[r²SCAN with spin-orbit coupling in second variation] LuMnSi (Pnma): r2SCAN orbital moment on the atom with the largest magnetic moment = -0.005 μ_B
[r²SCAN with spin-orbit coupling in second variation] monoclinic MnTcI2Br4 (C2, #5): r2SCAN orbital moment on the atom with the largest magnetic moment = 0.016 μ_B
[r²SCAN with spin-orbit coupling in second variation] Cu3Au-type Mn3Rh: r2SCAN orbital moment on the atom with the largest magnetic moment = 0.011 μ_B
[r²SCAN with spin-orbit coupling in second variation] W2Fe3Si (P63/mmc): r2SCAN orbital moment on the atom with the largest magnetic moment = 0.105 μ_B
[r²SCAN with spin-orbit coupling in second variation] cubic MnOsIrGa (F-43m, #216): r2SCAN orbital moment on the atom with the largest magnetic moment = 0.086 μ_B
[r²SCAN with spin-orbit coupling in second variation] rhodochrosite (manganese carbonate): r2SCAN orbital moment on the atom with the largest magnetic moment = 0.000 μ_B
[r²SCAN with spin-orbit coupling in second variation] isoferroplatinum (FePt3): r2SCAN orbital moment on the atom with the largest magnetic moment = 0.039 μ_B
[r²SCAN with spin-orbit coupling in second variation] tetragonal Ba2FeIF6 (P4/mmm, #123): r2SCAN orbital moment on the atom with the largest magnetic moment = 0.078 μ_B
[r²SCAN with spin-orbit coupling in second variation] K2AgCrCl6 (P-3m1): r2SCAN orbital moment on the atom with the largest magnetic moment = -0.018 μ_B
[r²SCAN with spin-orbit coupling in second variation] MnP-type FeAs (Pnma): r2SCAN orbital moment on the atom with the largest magnetic moment = 0.047 μ_B
[r²SCAN with spin-orbit coupling in second variation] tetragonal LuCo2 (I4_1/amd, #141): r2SCAN orbital moment on the atom with the largest magnetic moment = 0.092 μ_B
[r²SCAN with spin-orbit coupling in second variation] rhombohedral CrMoF6 (R-3, #148): r2SCAN orbital moment on the atom with the largest magnetic moment = -0.025 μ_B
[r²SCAN with spin-orbit coupling in second variation] RbCrCl4 (P4/mmm): r2SCAN orbital moment on the atom with the largest magnetic moment = -0.025 μ_B
[r²SCAN with spin-orbit coupling in second variation] rhombohedral NaTl3VCl6 (R-3m, #166): r2SCAN orbital moment on the atom with the largest magnetic moment = -0.024 μ_B
[r²SCAN with spin-orbit coupling in second variation] rhombohedral FeRhO3 (R3c, #161): r2SCAN orbital moment on the atom with the largest magnetic moment = 0.019 μ_B
[r²SCAN with spin-orbit coupling in second variation] FeTcF7 (P-1): r2SCAN orbital moment on the atom with the largest magnetic moment = 0.022 μ_B
[r²SCAN with spin-orbit coupling in second variation] tetragonal Pb2Fe2O5 (I4/mmm, #139): r2SCAN orbital moment on the atom with the largest magnetic moment = 0.013 μ_B
[r²SCAN with spin-orbit coupling in second variation] rhombohedral CrWF6 (R-3, #148): r2SCAN orbital moment on the atom with the largest magnetic moment = -0.014 μ_B
[r²SCAN with spin-orbit coupling in second variation] rhombohedral VTcCl6 (R3, #146): r2SCAN orbital moment on the atom with the largest magnetic moment = -0.038 μ_B
[r²SCAN with spin-orbit coupling in second variation] rhombohedral manganese carbodiimide (R-3m, #166): r2SCAN orbital moment on the atom with the largest magnetic moment = 0.000 μ_B
[r²SCAN with spin-orbit coupling in second variation] cubic Tl2InCrF6 (Fm-3m, #225): r2SCAN orbital moment on the atom with the largest magnetic moment = -0.027 μ_B
[r²SCAN with spin-orbit coupling in second variation] cubic K2FeAuF6 (Fm-3m, #225): r2SCAN orbital moment on the atom with the largest magnetic moment = -0.011 μ_B
[r²SCAN with spin-orbit coupling in second variation] Rb2MnBr4 (P4/mmm): r2SCAN orbital moment on the atom with the largest magnetic moment = 0.014 μ_B
[r²SCAN with spin-orbit coupling in second variation] rhombohedral bismuth chromite (R3c, #161): r2SCAN orbital moment on the atom with the largest magnetic moment = -0.028 μ_B
[r²SCAN with spin-orbit coupling in second variation] Tl3CrF6 (Fm-3m): r2SCAN orbital moment on the atom with the largest magnetic moment = -0.030 μ_B
[r²SCAN with spin-orbit coupling in second variation] tetragonal (NH4)2MnCl6 (I4/m, #87): r2SCAN orbital moment on the atom with the largest magnetic moment = 0.000 μ_B
[r²SCAN with spin-orbit coupling in second variation] tetragonal VCo2IrH (P4_2/mmc, #131): r2SCAN orbital moment on the atom with the largest magnetic moment = -0.011 μ_B
[r²SCAN with spin-orbit coupling in second variation] hexagonal chromium(III) chloride (P6_3/mcm, #193): r2SCAN orbital moment on the atom with the largest magnetic moment = -0.016 μ_B
[r²SCAN with spin-orbit coupling in second variation] trigonal CrThOsO6 (P312, #149): r2SCAN orbital moment on the atom with the largest magnetic moment = -0.032 μ_B
[r²SCAN with spin-orbit coupling in second variation] molysite (ferric chloride): r2SCAN orbital moment on the atom with the largest magnetic moment = 0.025 μ_B
[r²SCAN with spin-orbit coupling in second variation] fct iron platinum: r2SCAN orbital moment on the atom with the largest magnetic moment = 0.057 μ_B
[r²SCAN with spin-orbit coupling in second variation] Ba2MnTeO6 (Fm-3m): r2SCAN orbital moment on the atom with the largest magnetic moment = 0.000 μ_B